ωB97M-V//r2SCAN+rVV10 run on α-cristobalite SiO2(101) with 4.9 single Si-OH groups per nm², reaction O-SiCl3* + H2O → O-SiCl2(OH)* + HCl (co-reactant's ligand exchange; following O-H* + SiCl4 → O-SiCl3* + HCl; the grafted Si is bonded to one O of the surface), 1.63 nm² cell (remark: r2SCAN+rVV10 missed its lab check on barriers; a higher saddle may lie on the way) finished: activation barrier (from the adsorbed state) = 0.81 eV, transition-state energy (relative to the separated reactants) = 0.14 eV, reverse barrier (from the adsorbed products) = 0.92 eV